Calculated properties

MnPt4 (C2/m), (001) surface
functional: r²SCAN
remark: on (001), next to Pt
dissociation barrier of adsorbed H2 (r2SCAN): 0.00 eV
r²SCAN transition state energy for dissociative chemisorption of H2: -0.11 eV
r2SCAN dissociative adsorption energy of H2 (adjacent fragments): -0.75 eV

Rh5In4Al (P2/m), (001) surface
functional: r²SCAN
remark: on the first side of (001), next to Rh
dissociation barrier of adsorbed H2 (r2SCAN): 0.02 eV
r²SCAN transition state energy for dissociative chemisorption of H2: -0.31 eV
r2SCAN dissociative adsorption energy of H2 (adjacent fragments): -0.61 eV

BaTiN2 (Cmce), (010) surface
functional: r²SCAN
remark: on (010), next to Ba and N
dissociation barrier of adsorbed H2 (r2SCAN): 0.08 eV
r2SCAN dissociative adsorption energy of H2 (adjacent fragments): -0.39 eV
r²SCAN transition state energy for dissociative chemisorption of H2: -0.04 eV

Ga3Zn5Th8Si10 (Amm2), (001) face
functional: r²SCAN
remark: on the first side of (001), next to Si and Th
dissociation barrier of adsorbed H2 (r2SCAN): 0.36 eV
r2SCAN E_act for surface dissociation of H2 (gas-phase initial state): 0.23 eV
r2SCAN dissociative adsorption energy of H2 (adjacent fragments): 0.07 eV
r²SCAN transition state energy for dissociative chemisorption of H2: 0.23 eV

La4LiTe5 (I4), (001) face
functional: r²SCAN
remark: on the second side of (001), next to La
dissociation barrier of adsorbed H2 (r2SCAN): 0.99 eV
r2SCAN E_act for surface dissociation of H2 (gas-phase initial state): 0.86 eV
r2SCAN dissociative adsorption energy of H2 (adjacent fragments): 0.36 eV
r²SCAN transition state energy for dissociative chemisorption of H2: 0.86 eV

Pd25Cu6TlS14 (Cm), (001) face
functional: r²SCAN
remark: on the Pd side of (001), next to Pd
dissociation barrier of adsorbed H2 (r2SCAN): 0.22 eV
r2SCAN dissociative adsorption energy of H2 (adjacent fragments): -0.50 eV
r²SCAN transition state energy for dissociative chemisorption of H2: -0.35 eV

TaW7 (Im-3m), (110) surface
functional: r²SCAN
remark: on the W side of (110), next to W
dissociation barrier of adsorbed H2 (r2SCAN): 0.00 eV
r2SCAN dissociative adsorption energy of H2 (adjacent fragments): -1.73 eV
r²SCAN transition state energy for dissociative chemisorption of H2: -0.44 eV

Ga5CuTi2 (P4/mmm), (112) face
functional: r²SCAN
remark: on (112), next to Ti
dissociation barrier of adsorbed H2 (r2SCAN): 0.39 eV
r²SCAN transition state energy for dissociative chemisorption of H2: -0.09 eV

Pd12Cu4S7 (I-43m), (110) face
functional: r²SCAN
remark: on the CuPd2 side of (110), next to Pd
dissociation barrier of adsorbed H2 (r2SCAN): 0.08 eV
r²SCAN transition state energy for dissociative chemisorption of H2: -0.64 eV
r2SCAN dissociative adsorption energy of H2 (adjacent fragments): -0.81 eV

ordered CoSb0.5As0.5 (P-6m2), (10-11) face
functional: r²SCAN
remark: on the first side of (10−11), next to Co
dissociation barrier of adsorbed H2 (r2SCAN): 0.32 eV
r2SCAN dissociative adsorption energy of H2 (adjacent fragments): -0.40 eV

NbLi5O5 (C2/m), (110) face
functional: r²SCAN
remark: on (110), next to Nb and O
dissociation barrier of adsorbed H2 (r2SCAN): 0.67 eV
r2SCAN E_act for surface dissociation of H2 (gas-phase initial state): 0.56 eV
r²SCAN transition state energy for dissociative chemisorption of H2: 0.56 eV

Zn3Cu2Ni2Ge (Pn-3m), (110) face
functional: r²SCAN
remark: on the NiCuZn2 side of (110), next to Ni
dissociation barrier of adsorbed H2 (r2SCAN): 0.03 eV

SnCaK2O4 (C2/m), (31-1) face
functional: r²SCAN
remark: on (31−1), nearest to O and Sn
dissociation barrier of adsorbed H2 (r2SCAN): 0.61 eV
r2SCAN E_act for surface dissociation of H2 (gas-phase initial state): 0.52 eV
r²SCAN transition state energy for dissociative chemisorption of H2: 0.52 eV

Li5Ni8Cu3Bi8 (R-3m), (0001) surface
functional: r²SCAN
remark: on (0001), next to Ni
dissociation barrier of adsorbed H2 (r2SCAN): 0.46 eV
r2SCAN dissociative adsorption energy of H2 (adjacent fragments): -0.15 eV

WGd6O12 (R-3), (0001) face
functional: r²SCAN
remark: on (0001), nearest to Gd and O
dissociation barrier of adsorbed H2 (r2SCAN): 0.79 eV
r2SCAN E_act for surface dissociation of H2 (gas-phase initial state): 0.69 eV
r2SCAN dissociative adsorption energy of H2 (adjacent fragments): 0.68 eV
r²SCAN transition state energy for dissociative chemisorption of H2: 0.69 eV

AlAs (aluminium arsenide), (110) face
functional: r²SCAN
remark: on (110), next to Al and As
dissociation barrier of adsorbed H2 (r2SCAN): 0.87 eV
r2SCAN E_act for surface dissociation of H2 (gas-phase initial state): 0.81 eV
r2SCAN dissociative adsorption energy of H2 (adjacent fragments): -0.18 eV
r²SCAN transition state energy for dissociative chemisorption of H2: 0.81 eV

PbPdO2 (Imma), (011) surface
functional: r²SCAN
remark: on the PdO side of (011), next to O and Pd
dissociation barrier of adsorbed H2 (r2SCAN): 0.38 eV
r2SCAN dissociative adsorption energy of H2 (adjacent fragments): -1.54 eV

Ir4Sc5Si10 (P4/mbm), (110) face
functional: r²SCAN
remark: on (110), nearest to Sc and Si
dissociation barrier of adsorbed H2 (r2SCAN): 0.21 eV
r²SCAN transition state energy for dissociative chemisorption of H2: -0.08 eV
r2SCAN dissociative adsorption energy of H2 (adjacent fragments): -0.31 eV

OsRu3P4 (Pm), (011) face
functional: r²SCAN
remark: on the first side of (011), next to Os
dissociation barrier of adsorbed H2 (r2SCAN): 0.00 eV
r²SCAN transition state energy for dissociative chemisorption of H2: -0.39 eV
r2SCAN dissociative adsorption energy of H2 (adjacent fragments): -0.41 eV

Zn2Cu2Ni (I4/mmm), (105) face
functional: r²SCAN
remark: on (105), next to Ni
dissociation barrier of adsorbed H2 (r2SCAN): 0.04 eV
r²SCAN transition state energy for dissociative chemisorption of H2: -0.30 eV
r2SCAN dissociative adsorption energy of H2 (adjacent fragments): -1.17 eV

AlZnCuNi (F-43m), (110) face
functional: r²SCAN
remark: on (110), next to Ni
dissociation barrier of adsorbed H2 (r2SCAN): 0.12 eV